Simulation summary

* wurtzite AlN in P63mc, B on Al's site next to a vacancy of Al, in its lowest form at each charge: HSE (remark: not checked against measurements) Fermi level above E$_{V}$ at which the stable charge state changes between -2 and -3, for a hydrostatic volume change of -1.5% 3.054 eV, Fermi level above E$_{V}$ at which the stable charge state changes between -2 and -3, for a hydrostatic volume change of +1.5% 3.000 eV, Fermi level above E$_{V}$ at which the stable charge state changes between -2 and -3, with -2% biaxial strain in the (001) plane 3.377 eV, Fermi level above E$_{V}$ at which the stable charge state changes between -2 and -3, with +2% biaxial strain in the (001) plane 2.677 eV, (-2/-3) charge transition level above the VBM at -1% strain under uniaxial stress along [100], most favorable defect orientation 3.089 eV, (-2/-3) charge transition level above the VBM at +1% strain under uniaxial stress along [100], most favorable defect orientation 2.952 eV
* α-quartz silicon dioxide, $\mathrm{C_{Si}}$-$\mathrm{H_{i}}$ pair, in its lowest form at each charge: HSE (remark: not checked against measurements) Fermi level above E$_{V}$ at which the stable charge state changes between +1 and -1, for a hydrostatic volume change of -1.5% 4.932 eV, Fermi level above E$_{V}$ at which the stable charge state changes between +1 and -1, for a hydrostatic volume change of +1.5% 4.882 eV, Fermi level above E$_{V}$ at which the stable charge state changes between +1 and -1, with -2% biaxial strain in the (001) plane 4.955 eV, Fermi level above E$_{V}$ at which the stable charge state changes between +1 and -1, with +2% biaxial strain in the (001) plane 4.836 eV, (+1/-1) charge transition level above the VBM at -1% strain under uniaxial stress along [100], most favorable defect orientation 4.930 eV, (+1/-1) charge transition level above the VBM at +1% strain under uniaxial stress along [100], most favorable defect orientation 4.887 eV
* zinc-blende Si$_{0.5}$Ge$_{0.5}$ in #216, $\mathrm{B_{Si}}$-$\mathrm{v_{Si}}$ pair, an ordered alloy, in its lowest form at each charge: HSE (remark: the spin is unsure; not checked against measurements) Fermi level above E$_{V}$ at which the stable charge state changes between 0 and -1, for a hydrostatic volume change of -1.5% 0.398 eV, Fermi level above E$_{V}$ at which the stable charge state changes between 0 and -1, for a hydrostatic volume change of +1.5% 0.413 eV, defect level (0/-1) above E$_{v}$ with -2% biaxial strain in the (001) plane, in the energetically preferred orientation 0.376 eV, (0/-1) charge transition level above the VBM at -1% strain under uniaxial stress along [110], most favorable defect orientation 0.401 eV, (0/-1) charge transition level above the VBM at +1% strain under uniaxial stress along [110], most favorable defect orientation 0.394 eV
* rhombohedral LaAlO3 in R-3c, N on O's site, in its lowest form at each charge: HSE (remark: rough, as the host's stress is far from linear; the supercell may bias an open shell's anisotropy; not checked against measurements) Fermi level above E$_{V}$ at which the stable charge state changes between +3 and 0, for a hydrostatic volume change of -1.5% 1.239 eV, Fermi level above E$_{V}$ at which the stable charge state changes between +3 and 0, for a hydrostatic volume change of +1.5% 1.380 eV, Fermi level above E$_{V}$ at which the stable charge state changes between +3 and 0, with +2% biaxial strain in the (001) plane 1.403 eV, (+3/0) charge transition level above the VBM at -1% strain under uniaxial stress along [100], most favorable defect orientation 1.215 eV, (+3/0) charge transition level above the VBM at +1% strain under uniaxial stress along [100], most favorable defect orientation 1.294 eV
* silicon-I, $\mathrm{v_{Si}}$ center, in its lowest form at each charge: HSE (remark: a charge isn't stable at this strain) Fermi level above E$_{V}$ at which the stable charge state changes between +2 and +1, for a hydrostatic volume change of -1.5% 0.027 eV, (+2/+1) charge transition level above the VBM at -1% strain under uniaxial stress along [110], most favorable defect orientation -0.104 eV
* ferroelectric orthorhombic hafnia, $\mathrm{N_{O}}$-$\mathrm{Si_{Hf}}$ pair, in its lowest form at each charge: HSE (remark: not checked against measurements) Fermi level above E$_{V}$ at which the stable charge state changes between +3 and +1, for a hydrostatic volume change of -1.5% 2.221 eV, Fermi level above E$_{V}$ at which the stable charge state changes between +3 and +1, for a hydrostatic volume change of +1.5% 2.143 eV, Fermi level above E$_{V}$ at which the stable charge state changes between +3 and +1, with -2% biaxial strain in the (001) plane 2.099 eV, CTL (+3/+1) referenced to the valence band edge at -1% strain, uniaxial loading along [100] 2.177 eV, CTL (+3/+1) referenced to the valence band edge at +1% strain, uniaxial loading along [100] 2.178 eV
* 4H-silicon carbide in #186, $\mathrm{N_{C}}$-$\mathrm{O_{i}}$ pair, in its lowest form at each charge: HSE (remark: its two charges lie on unlike sites or axes; not checked against measurements) Fermi level above E$_{V}$ at which the stable charge state changes between +1 and -1, for a hydrostatic volume change of -1.5% 1.892 eV, Fermi level above E$_{V}$ at which the stable charge state changes between +1 and -1, for a hydrostatic volume change of +1.5% 1.886 eV, Fermi level above E$_{V}$ at which the stable charge state changes between +1 and -1, with -2% biaxial strain in the (001) plane 1.704 eV, Fermi level above E$_{V}$ at which the stable charge state changes between +1 and -1, with +2% biaxial strain in the (001) plane 1.875 eV, (+1/-1) charge transition level above the VBM at -1% strain under uniaxial stress along [100], most favorable defect orientation 1.872 eV, (+1/-1) charge transition level above the VBM at +1% strain under uniaxial stress along [100], most favorable defect orientation 1.904 eV
* wurtzite zinc(II) oxide, $\mathrm{F_{O}}$-$\mathrm{v_{Zn}}$ pair, in its lowest form at each charge: HSE (remark: not checked against measurements) Fermi level above E$_{V}$ at which the stable charge state changes between +1 and 0, for a hydrostatic volume change of -1.5% 0.359 eV, Fermi level above E$_{V}$ at which the stable charge state changes between +1 and 0, for a hydrostatic volume change of +1.5% 0.448 eV, Fermi level above E$_{V}$ at which the stable charge state changes between +1 and 0, with -2% biaxial strain in the (001) plane 0.295 eV, Fermi level above E$_{V}$ at which the stable charge state changes between +1 and 0, with +2% biaxial strain in the (001) plane 0.499 eV, (+1/0) charge transition level above the VBM at -1% strain under uniaxial stress along [100], most favorable defect orientation 0.367 eV, (+1/0) charge transition level above the VBM at +1% strain under uniaxial stress along [100], most favorable defect orientation 0.398 eV
* monoclinic gallium(III) oxide, $\mathrm{Ni_{Ga}}$ center, in its lowest form at each charge: HSE (remark: the supercell may bias an open shell's anisotropy; not checked against measurements) Fermi level above E$_{V}$ at which the stable charge state changes between +1 and 0, for a hydrostatic volume change of -1.5% 1.080 eV, Fermi level above E$_{V}$ at which the stable charge state changes between +1 and 0, for a hydrostatic volume change of +1.5% 0.986 eV, Fermi level above E$_{V}$ at which the stable charge state changes between +1 and 0, with -2% biaxial strain in the (001) plane 1.134 eV, Fermi level above E$_{V}$ at which the stable charge state changes between +1 and 0, with +2% biaxial strain in the (001) plane 0.841 eV, CTL (+1/0) referenced to the valence band edge at -1% strain, uniaxial loading along [100] 1.029 eV, CTL (+1/0) referenced to the valence band edge at +1% strain, uniaxial loading along [100] 1.028 eV
* cubic yttria in #206, $\mathrm{O_{i}}$-$\mathrm{O_{i}}$ pair, in its lowest form at each charge: HSE (remark: the pair may not be bound; the supercell may bias an open shell's anisotropy; not checked against measurements) Fermi level above E$_{V}$ at which the stable charge state changes between +2 and +1, for a hydrostatic volume change of -1.5% 0.382 eV, Fermi level above E$_{V}$ at which the stable charge state changes between +2 and +1, for a hydrostatic volume change of +1.5% 0.442 eV, defect level (+2/+1) above E$_{v}$ with -2% biaxial strain in the (001) plane, in the energetically preferred orientation 0.338 eV, defect level (+2/+1) above E$_{v}$ with +2% biaxial strain in the (001) plane, in the energetically preferred orientation 0.386 eV, (+2/+1) charge transition level above the VBM at -1% strain under uniaxial stress along [110], most favorable defect orientation 0.394 eV, (+2/+1) charge transition level above the VBM at +1% strain under uniaxial stress along [110], most favorable defect orientation 0.407 eV
* InGaZnO4 in P2/m, Tc on Ga's site, with its cations ordered, in its lowest form at each charge: HSE (remark: the supercell may bias an open shell's anisotropy; not checked against measurements) Fermi level above E$_{V}$ at which the stable charge state changes between +1 and 0, for a hydrostatic volume change of -1.5% 2.714 eV, Fermi level above E$_{V}$ at which the stable charge state changes between +1 and 0, for a hydrostatic volume change of +1.5% 2.727 eV, Fermi level above E$_{V}$ at which the stable charge state changes between +1 and 0, with -2% biaxial strain in the (001) plane 2.966 eV, Fermi level above E$_{V}$ at which the stable charge state changes between +1 and 0, with +2% biaxial strain in the (001) plane 2.515 eV, CTL (+1/0) referenced to the valence band edge at -1% strain, uniaxial loading along [100] 2.758 eV, CTL (+1/0) referenced to the valence band edge at +1% strain, uniaxial loading along [100] 2.685 eV
* diamond (carbon), $\mathrm{B_{C}}$-$\mathrm{H_{i}}$ pair, in its lowest form at each charge: HSE (remark: the pair may not be bound) Fermi level above E$_{V}$ at which the stable charge state changes between -1 and -2, for a hydrostatic volume change of -1.5% 5.104 eV, Fermi level above E$_{V}$ at which the stable charge state changes between -1 and -2, for a hydrostatic volume change of +1.5% 5.042 eV, defect level (-1/-2) above E$_{v}$ with -2% biaxial strain in the (001) plane, in the energetically preferred orientation 4.980 eV, (-1/-2) charge transition level above the VBM at -1% strain under uniaxial stress along [110], most favorable defect orientation 5.012 eV, (-1/-2) charge transition level above the VBM at +1% strain under uniaxial stress along [110], most favorable defect orientation 4.959 eV